First-principles data

Compound, Symmetry, Case, Theory, Remark, Result
SrGe2P2, P42mc, at 300 K, DFT-r2SCAN, -, lattice thermal conductivity (a) 1.6 W/(m K); lattice thermal conductivity (b) 1.6 W/(m K); lattice thermal conductivity (c) 1.5 W/(m K)
CaAgPO4, Cmcm, -, DFT-r2SCAN, without LO-TO splitting, top optical phonon 1076 cm⁻¹